Calculated properties

NCl (Fm-3m) by DFT-LDA (remark: doubtful: it includes the strain energy of another functional's geometry) → ΔE relative to P-1 2063 meV atom⁻¹
Ag5Al4 (P63/mcm) by SCAN+rVV10 (remark: doubtful: it includes the strain energy of another functional's geometry) → ΔE relative to P-1 54.39 meV atom⁻¹